DFT results

formula  symmetry  system  functional  result  lab value
scheelite-type yttrium vanadate  -  Cd substitutional on Y (Cd_Y), 1 in 4  HSE06  calculated widest gap near the Fermi level 3.521 eV; calculated gap between filled and empty levels 0.236 eV; net spin moment of the cell 1 μB; largest spin moment on one atom 0.272 μB  undoped YVO4 (I41/amd): optical gap = 4.0 eV (absorption edge, approximate)
Mo2SSe2Te  Pmn21  -  HSE06  calculated widest gap near the Fermi level 0.813 eV; calculated gap between filled and empty levels 0.813 eV  -